DFT results

ZrSn3S8 (R-3m) (uniaxial strain ∥ [0001]: +1.6%) was studied in DFT-PBE, where its energy relative to the unstrained cell equals 1.333 meV/atom, its uniaxial stress, positive in tension equals 1.092 GPa and its hole mass (harmonic mean over directions) equals 0.995 m_e.
MgAlCH (P4/mmm) (uniaxial strain ∥ [110]: -1.5%) was studied in DFT-PBEsol, where its lowest optical phonon at the zone centre (negative if imaginary) equals 184.0 cm⁻¹.
Within DFT-PBEsol, YIn5N6 (P-3m1) is found to have an elastic constant C33 of 327.5 GPa, an elastic constant C44 of 86.58 GPa, a Poisson's ratio (Hill average) of 0.263, a longitudinal speed of sound in a polycrystal of 6.178 km/s, a transverse speed of sound in a polycrystal of 3.502 km/s and an elastic Debye temperature of 495.0 K.
GaAl2P2As (Cm) was studied in PBE+D3(BJ) (remark: doubtful), where its electron effective mass equals 0.34 electron masses.
Within DFT-PBEsol, Pt6TaGeSi (P-6) is found to have a density of states within about 0.2 eV of the Fermi level of 0.327 states/eV per atom.
ScNbGe4 (I422) was studied in PET-OMat-S (machine-learned potential), where its shear modulus (Hill average) equals 41.40 GPa, its Young's modulus (Hill average) equals 105.7 GPa, its elastic constant C11 equals 122.9 GPa, its elastic constant C12 equals 66.01 GPa, its elastic constant C13 equals 54.36 GPa and its elastic constant C33 equals 115.3 GPa.
Within DFT-PBEsol, ThCr2Si2-type BaPd2As2 (I4/mmm) (+1.2% biaxial strain in the (001) plane) is found to have a density of states within about 0.2 eV of the Fermi level of 0.433 states/eV per atom, an energy relative to the unstrained cell of 2.316 meV/atom and a mean in-plane stress, positive in tension of 1.501 GPa.
PdHg7 (Pmm2) was studied in PW91, where its density of states within about 0.2 eV of the Fermi level equals 0.324 states/eV per atom.
TaNb3Sb4 (Fdd2) was studied in DFT-PBE, where its formation energy equals -0.1 eV per atom.
Cs2HgBiF6 (Fm-3m) was studied in WC (remark: doubtful: it includes the strain energy of another functional's geometry), where its formation energy equals -2.2 eV per atom.
Within MACE-MPA-0 (machine-learned potential), Hf3TiS8 (Pmm2) is found to have a formation energy of -1.4 eV per atom.
ordered Mg0.5Zn0.5O (P4/mmm) (uniaxial strain ∥ [100]: -1.5%) was studied in rSCAN, where its theoretical band gap equals 2.4 eV. As measured, Mg0.5Zn0.5O (alloy) has a band gap of 4.5 eV (film, metastable solid solution).
Within SevenNet-l3i5 (machine-learned potential), CoZn5O6 (P3m1) (-1% (0001) biaxial strain) is found to have an energy relative to the unstrained cell of 1.468 meV/atom and a mean in-plane stress, positive in tension of -1.915 GPa.
RuCoNiSi6 (P3m1) (+3% biaxial strain in the (0001) plane, other dimensions held) was studied in DFT-PBEsol, where its mean distance to the nearest neighbour equals 2.358 Å, its shortest distance from Si to its first shell of neighbours equals 2.288 Å and its longest distance from Si to its first shell of neighbours equals 2.932 Å.
Within DFT-PBEsol, cotunnite-type SrH2 (Pnma) is found to have a lowest optical phonon at the zone centre (negative if imaginary) of 80.60 cm⁻¹ and a mean electronic relative permittivity of 4.321.
Within SCAN, Pb3GeSn2 (P3m1) is found to have a volume of 36 Å³ per atom.
Ca4GeN4 (P21/c) (under biaxial strain of +3% in the (010) plane, other dimensions fixed) was studied in DFT-HSE06, where its theoretical band gap equals 2.3 eV.
ordered Sc0.875In0.125N (C2/m) was studied in DFT-PBEsol, where its hole mass (harmonic mean over directions) equals 0.389 m_e.
LaScO3 (lanthanum scandate) (C2/m) (-0.5% (100) biaxial strain) was studied in DFT-r2SCAN, where its electron effective mass equals 1.04 electron masses.
Pd3Ni4Ge4Si (I4mm) (+1% biaxial strain in the (001) plane) was studied in DFT-PBEsol, where its density of states within about 0.4 eV of the Fermi level equals 0.423 states/eV per atom, its energy relative to the unstrained cell equals 1.865 meV/atom and its mean in-plane stress, positive in tension equals 2.271 GPa.
ordered PbZr0.5Ti0.5O3 (P4mm) was studied in DFT-PBEsol, where its formation energy equals -2.4 eV per atom.
Within DFT-PBEsol, ordered W0.5Mo0.5O3 (P21) (remark: doubtful) is found to have a hole mass (harmonic mean over directions) of 1.693 m_e.
ordered Hf0.5Zr0.5O2 (C2/m) was studied in DFT-r2SCAN, where its volume equals 14 Å³ per atom.
Within DFT-PBEsol, Co2Ni3Si10 (Immm) (uniaxial strain ∥ [010]: +0.8%) is found to have a longest distance from Si to its first shell of neighbours of 2.738 Å and a mean transverse strain of -0.283 %.
Within r2SCAN+rVV10, ZnCdSnO3 (P4mm) is found to have a formation energy of -1.1 eV per atom.
Within MACE-MPA-0 (machine-learned potential), SnSiO4 (P321) (remark: without LO-TO splitting) is found to have a highest zone-center phonon of 1126 cm⁻¹.
ordered Si0.5Ge0.5 (Pmma) was studied in HSEsol, where its theoretical smallest direct gap equals 1.115 eV.
Within DFT-PBEsol, ordered Cd0.25Zn0.75S0.75Se0.25 (R3m) is found to have a theoretical band gap of 1.4 eV.
Cd3HgS4 (P3m1) (-1% uniaxial strain along [11-20]) was studied in DFT-r2SCAN, where its volume equals 26 Å³ per atom.
CrTiMoN3 (P3m1) (cell parameters taken from CrTiZrN3) was studied in DFT (LDA), where its magnetic moment equals 0.4 μB per atom.
Na3Ag2 (P4/mmm) (applied [100]–[001] shear of +3%) was studied in PET-OMAD-S (machine-learned potential), where its energy relative to the unstrained cell equals 0.795 meV/atom and its shear stress equals 0.351 GPa.
Within DFT-r2SCAN, BaSc2ZrO6 (P4/mmm) is found to have a formation energy of -3.2 eV per atom.